- (10-10) surface of fluorinated wurtzite-type ZnO, 11.9 F atoms/nm², ligand transfer F* + SiH4 → H* + SiH3F, which hands H to a top Zn atom (originally bonded to 4 F and 1 O), 1.34 nm² slab cell: r²SCAN+rVV10 (remark: the surface is metastable, as it has a lower form) H-Zn distance at the transition state (a bond that the reaction forms) 1.66 Å, Si-F distance at the transition state (a bond that the reaction forms) 1.84 Å, Si-H distance at the transition state (a bond that the reaction breaks) 1.71 Å, F-Zn distance at the transition state (a bond that the reaction breaks) 2.50 Å, lower bound on the transition state's imaginary frequency 117 cm-1